When AlCo4 (space group No. 12) is calculated with r²SCAN, the net spin moment is 1.4 μB/atom.

We ran r2SCAN+rVV10 on Nb replacing Pb (site 1 of 2) in O4Pb3 (space group No. 55) (substituted fraction x = 1/12) (remark: doubtful) and found that its total spin moment m_s of the cell is 0.500 μ_B and its largest local magnetic moment (spin contribution) is 0.106 μ_B.

We ran PBEsol on Be2LiNaP2 (space group No. 164) and found that its conduction-band effective mass is 0.40 mₑ.

When a neutral Al vacancy defect in AlCuF6 (space group No. 148) (32-atom simulation cell, with respect to the elemental phases) is calculated with PBEsol, the E_f is 15.8 eV.

When a neutral Na-on-La antisite in NaSr2LaS4 (space group P2/m) (32-atom cell, from the pure elements) is calculated with PBEsol+D3(BJ) (remark: doubtful: it includes the strain energy of another functional's geometry), the E_f is 6.0 eV.

When the (110) surface plane of Au5Ta (space group No. 12) (slab thickness = 11.1 Å) is calculated with optPBE-vdW, the electron work function is 5.2 eV.

We ran vdW-DF on a neutral Ca vacancy in NaCaCrH6 (space group F-43m) (36-atom cell) and found that its total spin moment m_s of the cell is 10 μ_B and its largest local magnetic moment (spin contribution) is 2.388 μ_B.

When the (110) surface plane of GaMnNiRh (space group No. 216) (slab thickness = 6.2 Å) is calculated with r2SCAN+rVV10 (remark: doubtful: it includes the strain energy of another functional's geometry), the surface energy σ is 2.1 J/m2.

When a 2D sheet of Ga4S2SeTe (space group No. 6) (thickness of 3 layers) is calculated with mTASK, the calculated VBM–CBM gap is 2.1 eV.

We ran LDA on a neutral Al vacancy in NbNi2Al (space group P63/mmc) (32-atom cell, from the pure elements) (remark: doubtful: it includes the strain energy of another functional's geometry) and found that its E_f is 3.8 eV.

When the (010) surface plane of GaIn2Mg3 (space group No. 65) (slab thickness = 6.8 Å) is calculated with HSE06, the calculated VBM–CBM gap is 0.0 eV.

When neutral Ti on the Hf site (site 2 of 2) in ordered Hf0.75Ti0.25C (space group No. 47) (32-atom supercell) is calculated with optB88-vdW, the N(E) within ~0.4 eV of E_F is 0.150 states/eV per atom.

When CdSSe4Zn4 (space group No. 119) is calculated with HSE06, the formation enthalpy is -0.9 eV per atom.

We ran HSE06 on a neutral Cr vacancy defect (site 2 of 2) in CaCr2HfO6 (space group No. 146) (40-atom supercell) (remark: doubtful) and found that its calculated widest DOS gap near the Fermi level E_F is 2.651 eV.

We ran PBEsol on Cd substituting for Mn in VMn2Al5 (space group I4/mmm) (1 in 8) (remark: doubtful) and found that its total spin moment m_s of the cell is 13.55 μ_B.

We ran HSE06 on the (001) surface plane of Ca2O4Si (space group No. 15) (slab thickness = 11.9 Å) and found that its surface energy σ is 0.7 J/m2.